DFT (PBEsol) run on SnPtS₄ in Imma finished: heat of formation = -0.46 eV/atom
MACE-MPA-0 (machine-learned potential) run on TiPd5 in Cmmm finished: softest optical mode frequency at q = 0 (negative if unstable) = 108.8 cm^-1
r2SCAN meta-GGA run on ordered PbS₀.₆Se₀.₄ in C2/m (remark: without LO-TO splitting) finished: highest phonon wavenumber at q = 0 (without LO–TO splitting) = 203 cm^-1
MACE-MPA-0 (machine-learned potential) run on Ti₂Au₃ in C2/m finished: softest optical mode frequency at q = 0 (negative if unstable) = 73.70 cm^-1
DFT (PBEsol) run on ordered Sc₀.₂Ga₀.₈N in I4̄m2 finished: elastic tensor component C13 = 141.6 GPa, elastic tensor component C33 = 248.5 GPa, elastic tensor component C44 = 84.41 GPa, ν_VRH = 0.315, longitudinal sound velocity v_l (polycrystalline) = 7.096 km/s, v_t (polycrystal) = 3.685 km/s
r2SCAN meta-GGA run on Ta₂AlC MAX phase in P6₃/mmc, -1% (112̄0) biaxial strain finished: electronic DOS in a window of about ±0.2 eV centered on the Fermi energy = 0.308 states/eV per atom, elastic strain energy = 3.648 meV/atom, mean in-plane normal stress in the tension-positive convention = -4.043 GPa
HSE06 hybrid DFT run on MgLi2SbS4 in I-42m finished: heat of formation = -0.93 eV/atom
PET-OMat-S+D3(BJ) (machine-learned potential) run on Ga₄AlPAs₄ in R3m finished: volume = 22.4 Å³ per atom
PBEsol+DMFT run on MnFe2Pd3 in P4/mmm, on the lattice of MnFe2Co3 finished: largest persistent d-electron local moment in the paramagnet = 3.518 Bohr magnetons, largest instantaneous d-shell magnetic moment = 3.669 Bohr magnetons
HSE06+D3(BJ) run on HfZrS₃Te in P3m1, +1.5% (0001) biaxial strain finished: electronic DOS in a window of about ±0.2 eV centered on the Fermi energy = 0.117 states/eV per atom, elastic strain energy = 4.828 meV/atom, mean in-plane normal stress in the tension-positive convention = 2.103 GPa
DFT (PBEsol) run on K₂AgIrCl₆ in P3̄m1, -0.5% [11̄00] uniaxial strain finished: volume = 26.9 Å³ per atom
HSE06 hybrid DFT run on AuGaSe₂ in I4̄2d finished: volume = 24.6 Å³ per atom
PBE0 run on AlInWO6 in P312, +1% biaxial strain in the (10-10) plane finished: computed band gap = 4.40 eV
DFT (PBEsol) run on Ba₃SrMg₂S₆ in Cm finished: compression modulus = 41 GPa
PET-MAD-S 1.6 (machine-learned potential) run on ordered K₂S₀.₅Se₀.₅ in P4/mmm finished: elastic tensor component C44 = 7.90 GPa, ν_VRH = 0.293, longitudinal sound velocity v_l (polycrystalline) = 3.846 km/s, v_t (polycrystal) = 2.080 km/s, θ_D from the mean sound velocity = 210.4 K
r²SCAN+rVV10 run on elpasolite Cs₂KCuF₆, -0.8% (111) biaxial strain finished: volume = 17.3 Å³ per atom
r²SCAN+D3(BJ)-ATM run on ZrTiMoCu in F-43m finished: electronic DOS in a window of about ±0.2 eV centered on the Fermi energy = 0.732 states/eV per atom, avg. Fermi velocity v_F = 3.846 10⁵ m/s, Drude plasma energy ħω_p averaged over directions = 4.545 eV, ρ × λ (directional average) = 10.08 10⁻¹⁶ Ω m²
LAK run on Ca₂NH in P3̄m1 finished: computed direct gap E_g,dir = 2.111 eV
PET-OMAD-S (machine-learned potential) run on GaAl₃P₂As₂ in Cmm2 finished: volume = 21.6 Å³ per atom
DFT (PBEsol) run on MoPt2-type WPt₂, -1.5% [100] uniaxial strain finished: softest optical mode frequency at q = 0 (negative if unstable) = 111.6 cm^-1
r2SCAN meta-GGA run on AlInSbBi in Pmm2, -1.6% (010) biaxial strain finished: unit-cell edge length a = 4.475 Å, unit-cell parameter b = 4.626 Å, unit cell dimension c = 6.369 Å, density = 5.953 g/cm3, mean nearest-neighbour distance = 2.734 Å, shortest Al–X distance (X in the first shell) = 2.679 Å
mBJ run on half-Heusler NbIrGe in F4̄3m finished: electron effective mass = 0.24 m₀
r2SCAN meta-GGA run on Al₄RhNi in I422 finished: heat of formation = -0.58 eV/atom
DFT-LDA run on GaSbSe₄ in P4̄2c (remark: doubtful: it relaxed to a cell whose proportions differ from the given one's by over 8%) finished: electron effective mass = 0.26 m₀